Simulation summary

Q: What does r²SCAN give for aluminum interstitial at the 30-degree C-core basal-plane Shockley partial in silicon carbide (P6_3mc) (4H polytype, Burgers vector 1/3⟨1-100⟩, line along ⟨11-20⟩, glide plane (0001), core structure: glide set, with its core atoms paired along the line, one defect per 12.3 Å of line) (remark: not checked against measurements)?
A: The (+1/-1) transition level above the bulk valence band maximum for the defect at the dislocation core is 1.52 eV and the charge transition level ε(+3/+1) in the bulk, relative to the VBM is 1.76 eV.

Q: What does r²SCAN give for Cu_Al at the As core of the 90° Shockley partial dislocation in aluminum arsenide (F-43m) (Burgers vector 1/6⟨112⟩, line along ⟨110⟩, glide plane (111), core structure: glide set, with the double-period reconstruction, one defect per 16.1 Å of line) (remark: not checked against measurements)?
A: The charge transition level ε(+1/0) in the bulk, relative to the VBM is 0.06 eV, the charge transition level ε(0/-1) in the bulk, relative to the VBM is 0.41 eV and the charge transition level ε(-1/-2) in the bulk, relative to the VBM is 0.95 eV.